Computed values

[HSE] monoclinic HfO2 (P21/c), Ba on Hf's site next to Nb on Hf's site, charge -2, spin 1/2, about C1 symmetry, nucleus: O with 1 Nb at 2.06 Å and 2 Hf at 2.07 to 2.13 Å, 2.06 Å from the atom with the most spin: oxygen-17 hyperfine interaction tensor eigenvalue closest to zero = -4.46 MHz, intermediate-magnitude principal value of the ¹⁷O hyperfine tensor = 6.21 MHz, largest-magnitude principal value of the ¹⁷O hyperfine tensor = 7.77 MHz, A_iso^core(¹⁷O) = 1.36 MHz
[HSE] silicon vacancy (V_Si) in the vicinity of the Si(111)-Si3N4 interface, 7.0 Å on the Si side of interface 1, site bonded to 4 Si atoms (remark: one site in one model; one charge is only metastable; this method missed its lab check): vertical charge transition level above the Si VBM (charge +2 → +1) = 0.09 eV, reorganisation energy released in charge state +1 after vertical charge transition from +2 = 0.19 eV, vertical charge transition level above the Si VBM (charge +1 → +2) = -0.43 eV, reorganisation energy released in charge state +2 after vertical charge transition from +1 = 0.33 eV, configuration coordinate displacement ΔQ for the +2/+1 transition = 5.7 amu^½ Å
[r2SCAN-D4/SMD//B3LYP-D4] Si-H bond cleavage in Si(SiH3)(SnH3)(OH)-H (a cluster model of SiGeSn) by F⁻ in aqueous solution, 3 added explicit waters, c(etchant) = 1 mol/L, along the associative path (remark: this method missed its lab check; no saddle was found, so a constrained structure stands in for it): ΔG of TS1 for Si-F bond formation at 25 °C with respect to the separate reactants = 34.6 kJ/mol
[PBEsol on HSE06 geometries] cassiterite (tin dioxide), Rh at the Sn position (RhSn), charge +1, spin 1, about D2h symmetry, nucleus: Sn with 6 O at 2.05 to 2.13 Å, 3.73 Å from the atom with the most spin, mean of 4 alike: spin density integrated over the atom's Voronoi cell = -0.001 electrons
[r²SCAN] MgZnO2 (Pmc21) with Ce on 3.12% of the Mg sites (6.6×10²⁰ cm⁻³), ordered alloy, periodic array of neutral dopants, at the undoped r2SCAN lattice, no spin-orbit coupling (remark: not checked against measurements): mean energy of the lowest majority-spin Ce f level in the conduction band (above the valence band edge) = 3.18 eV, bottom of the lowest majority-spin Ce f level in the conduction band (above the valence band edge) = 3.18 eV, top of the lowest majority-spin Ce f level in the conduction band (above the valence band edge) = 3.18 eV, filling of the lowest majority-spin Ce f level in the conduction band = 100 %, share on Ce of the lowest majority-spin Ce f level in the conduction band = 98 %
[r²SCAN] C-site vacancy close to the SiO2/4H-SiC interface, model 3 with SiO2 on both polar faces, in 4H-SiC, 6.4 Å from Si-face SiO2/4H-SiC(0001) interface 1, site coordinated by 4 Si (remark: one site in one model; the same calculation in HSE06 missed its lab check): trap energy ET − EV for the +2/+1 transition, with EV of 4H-SiC = 1.11 eV, trap energy ET − EV for the +1/0 transition, with EV of 4H-SiC = 1.33 eV, trap energy ET − EV for the 0/-1 transition, with EV of 4H-SiC = 2.25 eV, trap energy ET − EV for the -1/-2 transition, with EV of 4H-SiC = 2.41 eV
[HSE] HfSiO4 (I41/amd), F on O's site next to Ti on Hf's site, charge 0, spin 1/2, about Cs symmetry, nucleus: Ti with 7 O at 2.01 to 2.33 Å, part of the defect and with the most spin: spin density integrated over the atom's Voronoi cell = 0.923 electrons, atomic s spin population ρs (PAW sphere) = 0.005 electrons, p-orbital spin population in the atom's PAW sphere = 0.007 electrons, d contribution to the site's PAW-sphere spin magnetisation = 0.892 electrons
[r²SCAN] amorphous oxide with a metal composition of In:Ga:Zn = 3:1:2, O atom (bonded to 1 In, 2 Ga and 1 Zn; 2.49 Å from the defect) at an O vacancy with one H 2.3 Å away (charge -1; as H on metal; the missing O was bonded to 3 In and 1 Ga; the metals nearest to the vacant site are Ga at 1.8 Å, In at 2.1 Å, In at 2.3 Å, In at 2.7 Å and Zn at 3.0 Å) (remark: not checked against measurements; a learned potential made the glass; the structure isn't a minimum in HSE06; it may ionize in a larger cell; metals trap two of the electrons, and in HSE06 such forms are almost never as stable as charge +1; without the cell's charged background, about 0.2 eV higher per unit of positive charge; with the core hole its sign may differ): initial-state O 1s binding energy relative to the average for oxygen in the defect-free film = 0.14 eV, initial-state ΔBE(O 1s) vs. the same atom without the defect = 0.26 eV
[HSE] interstitial atom of H sitting inside the free-standing GaSe monolayer: thermodynamically stable charge state with the Fermi level at mid-gap = 1 e, upper end of the range of stable charges = 1 e, lowest thermodynamically stable charge state = -1 e
[r2SCAN molecular dynamics] reconstructed a-SiO2 surface with free OH groups, further modified with 2.8 HCl per nm², recoil ejection of HCl from the surface, 0.7143 eV recoil of HCl as a whole along the outward surface normal, no covalent bonds to the surface, Cl 1.35 Å below the highest atom, 1.45 nm² cell, 0 K, single trajectory (remark: a learned potential made the glass): z(26.8 fs) − z(0) for HCl = 0.51 Å, z(53.8 fs) − z(0) for HCl = 1.01 Å, z(83.8 fs) − z(0) for HCl = 1.52 Å, z(115.3 fs) − z(0) for HCl = 2.02 Å, z(149.8 fs) − z(0) for HCl = 2.51 Å, z(187.3 fs) − z(0) for HCl = 3 Å
[harmonic transition-state theory on rev-vdW-DF2] the reaction Ni(CH2CHCH2)(Cp)* → Ni(CH2CHCH2)* + (Cp)* on Ni/Si-terminated NiSi(111) precovered with 3.5 CH3 per nm², 1.16 nm² cell (remark: this method missed its lab check on clean surfaces' barriers; the barrier may be far too high, as the path may not begin at the reactant's lowest pose; the layer rearranges into a higher form than its reference, and a lower one may exist; may be too fast, as any rise to the separated fragments isn't counted): log10 of the reactive sticking coefficient at 300 °C, neglecting site blocking by the layer = -2.3
[r2SCAN-D4/SMD//B3LYP-D4] Si–N bond cleavage in Si(CH3)2(NH2)-NHSiH3 (SiCN cluster model) by HO2⁻ in aqueous solution with the anion's O–O bond left intact, 3 added explicit waters, c(etchant) = 1 mol/L, along the associative path (remark: this method missed its lab check; ωB97M-V's Si-N barriers are far below those from measured etch rates): Gibbs free energy barrier at 25 °C (largest rise from the reactants or any preceding minimum) = 66.0 kJ/mol, log10 of the Eyring rate constant per bond (s⁻¹) at 25 °C and 1 M etchant = 1.2